Computed values

compound	symmetry	system	theory	result
MnCs$_{2}$F$_{5}$	No. 123	-	HSE06	computed band gap 4.21 eV
triclinic BaFeAlSe4	P1	-	r²SCAN+rVV10	density 4.52 g/cm³; energy above competing phases 29 meV/atom; cohesive energy 4.34 eV/atom
Mo$_{3}$Ta$_{2}$B$_{4}$	No. 59	non-spin-polarized	PBE	formation energy -0.59 eV per atom
vacancy-ordered double perovskite cesium palladium(IV) bromide	-	-	r²SCAN with spin-orbit coupling	spin splitting at the valence edge in r2SCAN 0.000 meV; Rashba coefficient of the valence edge in r2SCAN 0.00 eV Å; spin splitting at the conduction edge in r2SCAN 0.000 meV; Rashba coefficient of the conduction edge in r2SCAN 0.00 eV Å; valley splitting of the valence edge in r2SCAN 0.000 meV
Rb2La2Ti3O10	I4/mmm	-	HSE06	computed least direct gap 3.72 eV
TbFeSi	P4/nmm	-	PBE	formation energy -0.63 eV per atom
Ru$_{2}$La$_{2}$I	No. 187	-	r²SCAN+rVV10	formation energy -0.68 eV per atom
Cs$_{3}$Sb (tricesium antimonide)	No. 176	-	PBE	magnetic moment 0.00 μB per atom
Tl2UTcO6	Fm-3m	-	r2SCAN	density 9.86 g/cm³; cohesive energy 5.33 eV/atom
V4W3Ir5	P4/mmm	-	r2SCAN	magnetic moment 0.25 μB per atom
Y3Mg2N4Cl	P-3m1	-	r2SCAN	volume 14.9 Å³ per atom
Re$_{2}$Na$_{7}$N$_{7}$	No. 2	non-spin-polarized	r2SCAN	volume 17.8 Å³ per atom